## wurtzite ZnO with Mg on 41.7% of the cation sites, stress-free, one quasi-random Zn28Mg20O48 cell, single domain
hybrid DFT (HSE06) results
remark: not checked against measurements
piezoelectric constant e33: 1.36 C/m²
piezoelectric constant e31: -0.59 C/m²
piezoelectric constant e15: -0.42 C/m²
piezoelectric constant e31,f of a clamped film: -1.30 C/m²

## wurtzite Zn0.67Mg0.33O doped with Zr (2.08% of cation sites), charge-compensated by cation vacancies (2.08% of cation sites), σ = 0, monodomain, single SQS configuration, Zn30Mg16ZrO48
r2SCAN+rVV10 results
remark: not checked against measurements
piezoelectric constant e33: 1.95 C/m²
piezoelectric constant e31: -0.60 C/m²
piezoelectric constant e15: -0.41 C/m²
piezoelectric constant e31,f of a clamped film: -2.13 C/m²

## polar orthorhombic HfO2 containing Sn on 6.25% of cation sites and uncompensated V_O on 1.56% of O sites, zero external stress, one Hf30Sn2O63 SQS supercell, one domain, index 1 for the long axis and 3 for the polar axis, pointing along P relative to fluorite
hybrid DFT (HSE06) results
remark: not checked against measurements
piezoelectric constant e33: -1.36 C/m²
piezoelectric constant e31: -2.35 C/m²
piezoelectric constant e32: -1.60 C/m²
piezoelectric constant e15: -0.41 C/m²
piezoelectric constant e24: 0.48 C/m²

## Gd–Sc co-doped polar o-phase ZrO2 (Pca2_1) with Gd on 6.25% and Sc on 6.25% of cation sites, compensated by vacancies on 3.12% of O sites, zero external stress, one Zr28Gd2Sc2O62 SQS supercell, one domain, index 1 for the long axis and 3 for the polar axis, pointing along P relative to fluorite
hybrid DFT (HSE06) results
remark: not checked against measurements; a more distorted form of the stress-free polar phase is lower
piezoelectric constant e33: -0.91 C/m²
piezoelectric constant e31: -1.00 C/m²
piezoelectric constant e32: -1.47 C/m²
piezoelectric constant e15: -0.09 C/m²
piezoelectric constant e24: 0.64 C/m²